First-principles data

1. Hf$_2$Sn$_3$S$_{10}$ (space group P-3m1), under +5.4% shear between [11-20] and [0001]: r2SCAN+D3(BJ) strain energy E$_s$ 1.913 meV atom⁻¹, stress in shear 0.490 GPa
2. ZrCoNiZn (space group F-43m), under uniaxial strain of +1% in the [111] direction: PET-OMat-S (machine-learned potential) strain energy E$_s$ 0.752 meV atom⁻¹, uniaxial stress (tension positive) 1.671 GPa
3. ordered Mg$_{0.5}$Cd$_{0.25}$Zn$_{0.25}$O (space group P4mm), biaxially strained by -4.5% in the (001) plane: r²SCAN strain energy E$_s$ 18.48 meV atom⁻¹, mean in-plane normal stress in the tension-positive convention -4.520 GPa
4. 2H-tungsten diselenide (space group P6$_3$/mmc), under +1.5% shear between [11-20] and [0001]: GFN1-xTB (tight binding) (remark: doubtful: it relaxed to a cell whose proportions differ from the given one's by over 8%) strain energy E$_s$ 0.225 meV atom⁻¹, stress in shear 0.249 GPa
5. chalcopyrite MgSiAs2 (space group I-42d), +1.6% biaxial strain in the (100) plane: PET-OMAD-S+D3(BJ) (machine-learned potential) strain energy E$_s$ 2.825 meV atom⁻¹, mean in-plane normal stress in the tension-positive convention 1.184 GPa
6. silicon-III, biaxially strained by -1.6% in the (001) plane: PET-MAD-S 1.6 (machine-learned potential) strain energy E$_s$ 5.665 meV atom⁻¹, mean in-plane normal stress in the tension-positive convention -3.168 GPa
7. InGa$_2$P$_3$ (space group Cmc2$_1$), biaxially strained by +1.2% in the (100) plane: r²SCAN strain energy E$_s$ 3.401 meV atom⁻¹, mean in-plane normal stress in the tension-positive convention 2.043 GPa
8. RbAu3Si (space group R3m), +0.5% biaxial strain in the (11-20) plane: N12 strain energy E$_s$ 0.279 meV atom⁻¹, mean in-plane normal stress in the tension-positive convention 0.420 GPa
9. ordered Ga$_{0.5}$Al$_{0.5}$As$_{0.5}$Sb$_{0.5}$ (space group R3m), biaxially strained by -2% in the (0001) plane: PET-OMat-S (machine-learned potential) strain energy E$_s$ 8.044 meV atom⁻¹, mean in-plane normal stress in the tension-positive convention -2.419 GPa
10. ordered In$_{0.2}$Al$_{0.8}$P$_{0.8}$As$_{0.2}$ (space group R3m), under uniaxial strain of +2% in the [1-100] direction: GGA-PBEsol strain energy E$_s$ 2.990 meV atom⁻¹, uniaxial stress (tension positive) 2.207 GPa
11. ordered Al$_{1.5}$Ga$_{0.5}$CO (space group Fmm2), under uniaxial strain of -0.8% in the [010] direction: r²SCAN strain energy E$_s$ 0.544 meV atom⁻¹, uniaxial stress (tension positive) -1.919 GPa
12. CsCl-type ruthenium monosilicide (space group Pm-3m), under +3.38% shear between [110] and [001]: PET-OMAD-S (machine-learned potential) strain energy E$_s$ 4.072 meV atom⁻¹, stress in shear 3.163 GPa